DFT results

Q: What does HSE06 hybrid DFT give for NaBiHf2O6 (space group Imm2) (-1% uniaxial strain along [001])?
A: The calculated smallest direct gap is 4.511 eV, the energy relative to the unstrained cell is 0.749 meV/atom and the uniaxial stress, positive in tension is -1.750 GPa.

Q: What does r2SCAN meta-GGA give for As1 Ca1 Mg2 P1 (space group P3m1) (remark: without LO-TO splitting)?
A: The highest zone-center phonon frequency is 312 cm⁻¹.

Q: What does PET-OMat-S (machine-learned potential) give for intermetallic HfCo₃ (space group Pm3̄m)?
A: The longitudinal speed of sound in a polycrystal is 4.570 km/s, the transverse speed of sound in a polycrystal is 2.228 km/s and the elastic Debye temperature is 319.4 K.

Q: What does r2SCAN+SOC give for Mo2BSi (space group P63/mmc)?
A: The calculated band gap is 0.00 eV.

Q: What does AM05 give for C4 Cs1 N3 (space group P1̄)?
A: The volume is 25.1 Å³ per atom.

Task: estimate the DFT (PBEsol) result for zircon-type LuVO4 (space group I41/amd) (+2% uniaxial strain along [110]).
Answer: lowest optical phonon at the zone centre (negative if imaginary) 96.14 cm⁻¹, mean electronic relative permittivity 4.482 and long-wavelength refractive index (mean over directions) 2.117

Q: What does HSE06 hybrid DFT give for AsScSeTe2 (space group R-3m)?
A: The calculated smallest direct gap is 0.689 eV.

Task: estimate the MACE-MPA-0 (machine-learned potential) result for Cl2 Hg2 P1 (space group C2/m).
Answer: formation energy -0.50 eV per atom